Crystal & Space group & Case & Theory & Remark & Result \\
\hline
α-cristobalite SiO$_2$(101) with 4.9 Q³ silanols/nm² & - & O atom (in C6H19GaHfN3O2; bonded to Ga and Hf) of the adsorbed product of the step Ga-O-H* + Hf(NMe2)4 → Ga-O-Hf(NMe2)3* + HNMe2 (earlier: GaMe3 binds at O-H and loses Me as CH4, then H2O replaces the grafted group's Me with OH, releasing CH4 (twice)), coverage 0.61 per nm² & HSE06 ΔSCF on r²SCAN+rVV10 geometries & its lab check passed, but had no case like this; the product may have lower forms & O 1s core-level binding energy (CLBE, from the surface's pre-adsorption vacuum level, aligned to one measured peak) 536.03 eV; ΔBE(O 1s) vs. the substrate peak -1.92 eV \\
atomic F adsorbed on Si-terminated RhSi(011) (MnP structure type, axes b < a < c) & - & 1.58 nm² cell & RPBE//rev-vdW-DF2 & not checked against measurements; the surface itself rearranges; lies above a mixture of thinner and denser layers in rev-vdW-DF2 & average formation energy per adsorbate at a coverage of 7.6 nm⁻², relative to gas-phase F$_2$ -3.52 eV \\
Si(111) with singly terminated top-layer atoms (5.2 per nm² carrying Cl instead of H, any others keeping H) & - & recoil ejection of SiCl from the surface, kick along the outward normal to the group SiCl as a whole, which has 3 Si-Si bonds to the surface and whose Si lies 2.07 Å below the highest atom, 1.15 nm² cell at 0 K & RPBE on r²SCAN geometries & the same calculation in r2SCAN missed its lab check on differences between elements' cohesive energies & energy required to fully detach neutral SiCl without re-optimisation of either fragment 5.21 eV \\
4H-carborundum & P6$_3$mc & fluorine–nitrogen defect pair (F$_\text{C}$–N$_\text{C}$), 4H polytype, charge 0, on the C site with 4 Si at 1.89 Å and the C site with 4 Si at 1.88 to 1.90 Å, atom: N with 3 Si at 1.74 to 1.80 Å and 1 F at 2.25 Å, part of the defect & PBEsol ΔSCF on r²SCAN geometries & such values missed their lab check & N 1s binding energy minus that of nitrogen substituting for carbon in charge state +1 -2.14 eV \\
gas-phase reaction e + PH → P⁺ + H + 2e & - & - & PBE0-D3(BJ)//ωB97X-D3(BJ) & not checked against measurements & reaction threshold energy from thermochemistry at 0 K 13.57 eV \\
gas-phase dissociative ionization e⁻ + ZrMeF3 → ZrMeF2 + F⁺ + 2 e⁻ & - & - & ωB97M-V//ωB97X-D3(BJ) & not checked against measurements & reaction threshold energy from thermochemistry at 0 K 24.29 eV \\
single N-for-O substitution in an amorphous oxide with cation composition In:Ga:Zn = 1:1:2 & - & at an O site originally bonded to Ga at 1.90 Å, Zn at 2.08 Å, In at 2.09 Å, Zn at 2.25 Å & HISS & a learned potential made the glass; not checked against measurements, and a related check on crystals missed; a single hole may be bound too weakly; one site in one model & U_eff -0.12 eV \\
amorphous oxide with a metal composition of In:Ga:Zn = 1:1:4 & - & O atom (bonded to 1 Ga and 2 Zn at 1.82 to 1.89 Å), defect-free, quenched sample 4 & LAK on r²SCAN geometries & such values missed their lab check; a learned potential made the glass & ¹⁷O quadrupole coupling constant (C_Q) 3.99 MHz \\
low-density amorphous InGaZnO$_4$ (5.53 g/cm³) & - & In atom (bonded to 5 O at 2.06 to 2.32 Å), defect-free, quenched sample 5 & LAK on r²SCAN geometries & such values missed their lab check, which had only other elements; a learned potential made the glass & ¹¹⁵In quadrupolar coupling constant C_Q 231 MHz \\
amorphous indium zinc oxide with an atomic In:Zn ratio of 1:1 & - & O atom (bonded to 4 In; 3.05 Å from the defect) at interstitial H (charge -1; as a hydroxyl; nearest metals In at 2.6 Å, In at 2.6 Å, Zn at 2.7 Å, In at 2.7 Å and In at 2.9 Å) & LAK on r²SCAN geometries & such values missed their lab check; a learned potential made the glass; it may ionize in a larger cell; metals trap two of the electrons, and in HSE06 such forms are almost never as stable as charge +1; the sign means little, as η is near 1 & ¹⁷O quadrupole coupling constant (C_Q) -1.75 MHz \\
surface step CH$_3$OH* + F* → CH$_3$O* + HF* on an Mo(110) slab carrying 10.7 preadsorbed F atoms per nm² & - & 1.12 nm² cell & RPBE//rev-vdW-DF2 & the layer has a lower arrangement that the search missed; the top lies below the separated reactants or products & coverage-induced shift of the transition-state energy from its clean-surface value, both relative to the gas phase -0.05 eV \\
monoclinic HfO2 & P21/c & Cu on Hf's site, net spin 1 μB at charge 0 and 2 μB at charge -1, in a metastable form at charge 0 & DD-r²SCAN & the same atoms are lower as another defect; may be a broken-symmetry spin state; the spin is unsure; the host also self-traps holes; from an extrapolated curve; such barriers missed their lab check, and real ones can be far lower & classical h⁺ capture barrier (CCD curve crossing, q$_{initial}$ = -1) 0.00 eV; Marcus activation energy for hole capture by the defect in charge state -1 0.00 eV \\
gas-phase reaction La(iPrCp)3 + NH3 → La(iPrCp)2(NH2) + iPrCpH & - & - & ωB97M-V//PBE0-D3(BJ) & not checked against measurements; the saddle lies below the separated products; the barrier from the reactants' complex may be much higher & apparent enthalpy barrier of the single step at 298 K, relative to infinitely separated reactants 96.3 kJ/mol; activation Gibbs energy ΔG‡ at 298 K and 1 bar for a single step, with separated reactants as the zero of energy 141 kJ/mol; activation Gibbs energy ΔG‡ at 500 K and 1 bar for a single step, with separated reactants as the zero of energy 172 kJ/mol; activation Gibbs energy ΔG‡ at 700 K and 1 bar for a single step, with separated reactants as the zero of energy 202 kJ/mol \\
CH$_2$C(C)CH$_2$ on Ru(0001) & - & - & RPBE//rev-vdW-DF2 & the same calculation in rev-vdW-DF2 missed its lab check & E$_f$ (vs. CH$_4$(g), H$_2$(g)) 4.75 eV \\
gas-phase reaction NiHBr → Ni + HBr & - & - & ωB97M(2)//PBE0-D3(BJ) & not checked against measurements; the saddle lies below the separated products; the program warned about an electronic state & enthalpy of activation at 298 K (one step) 157.4 kJ/mol \\
CHCCH adsorbed on Si-terminated PtSi(011) (axes b < a < c) & - & - & rev-vdW-DF2 & - & q$_{ads}$ (Bader) -1.25 e; work-function difference between the surface with and without the adsorbate, one adsorbate per 1.58 nm² -0.19 eV; highest harmonic wavenumber of the adsorbate 3079 1/cm \\
amorphous Al$_2$O$_3$ on an amorphous SiO$_2$ substrate & - & O vacancy (charge 0; 1.7 Å into the amorphous SiO2 from the interface; nearest its centre are Si at 1.4 Å, Si at 1.4 Å and O at 2.2 Å) in a stack & PBEsol on HSE06 geometries & atoms' shifts narrowly missed their lab check; one small model of the interface & mean initial-state O 1s core-level shift (CLS) in binding energy due to the defect for 2 atoms at 3.8 Å from its centre 0.00 eV; defect-induced Al 2p core-level binding-energy shift without final-state effects, for an individual atom 3.9 Å from the defect centre 0.09 eV \\
clean (110)-oriented RuAl surface & - & N atom (in C4H11NSi; bonded to 2 C and Si, and to Al of the surface) of reacted SiH3(NEt2) (split into C4H11NSi (on Al and Ru) and 2 × H (on Ru)), coverage 1.00 per nm² & RPBE ΔSCF on r²SCAN+rVV10 geometries & not checked against measurements; other products may be lower & core-level N 1s binding-energy shift (relative to N bonded to 2 C and Si in gaseous SiH3(NEt2), after adding the adsorbate-free surface's work function) -0.93 eV \\
amorphous Ta2O5 with 4.7 OH per nm² & - & reaction C3H9Si* + H2 → C3H10Si + H* at a full inhibitor layer of (dimethylamino)trimethylsilane (bound by SiMe3(NMe2) + H* → SiC3H9* + C2H7N; 3.9 per nm²), 1.27 nm² cell & optB88-vdW//r²SCAN+rVV10 & r2SCAN+rVV10 missed its lab check on layers' densities and losses; one patch of a glass that a learned potential made; the slab has a lower form & reaction barrier from the adsorbed state 2.41 eV; energy of the transition state with respect to the separated reactants 2.31 eV; energy change of reaction from isolated reactants to adsorbed products 0.88 eV; reaction energy from the separated reactants to the separated products 1.59 eV; ΔE$_r$ for non-interacting reactants going to non-interacting products, with the surface annealed 1.40 eV; reaction energy for desorption of the gaseous product 0.72 eV \\
B_Si+H near the a-SiO$_2$/a-InGaZnO$_4$ interface (model 2) & - & 3.0 Å into the amorphous SiO2 from interface 1 & DFT (r2SCAN) & one site in one model; one charge is only metastable; the same calculation in HSE06 missed its lab check & ε(+1/0) − E$_{VBM}$, a-InGaZnO$_4$ -1.78 eV \\
bare rutile TiO2(110) & - & etch step COF2(g) → COF (on 1 O) + F (on 1 Ti) (COF2 breaking its C-F bond), 1.15 nm² cell & RPBE//r²SCAN+rVV10 & not checked against measurements; sensitive to the slab's thickness & adsorption energy of the unreacted molecule (negative = exothermic) 0.03 eV; reaction energy from the separated reactants to the product -0.92 eV \\
the gas-phase reaction MoOF4 + Si(OOH)(OSiH3)3 → Mo(OOSi(OSiH3)3)(OH)F4 & - & second reactant: a molecular model of a hydroperoxide; surface modeled: silica & ωB97X-D3(BJ) & - & Hirshfeld partial charge on Mo in the reaction product 1.07 e \\
intermediate species in Ga–Sb bond rupture via HBr attack on Ga(OH)$_2$(H$_2$O)-SbH$_2$ (a molecular model of GaSb) in aqueous medium & - & 3 further explicit waters, etchant at 1 mol/L, its parts already together, direct path with no adduct; at this point: with the bond whole and no new group other than water on the metal & ωB97M-V/SMD//B3LYP-D4 & - & Ga–Sb(leaving group) Wiberg bond index 0.72; IAO charge on the central Ga atom 1.14 e; IAO-derived partial atomic charge on the Sb being displaced 0.67 e \\
gas-phase dissociative electron attachment e⁻ + MoMeF5 → MoF5 + CH3⁻ & - & - & r²SCAN-D4//ωB97X-D3(BJ) & not checked against measurements & reaction threshold energy from thermochemistry at 0 K 1.35 eV \\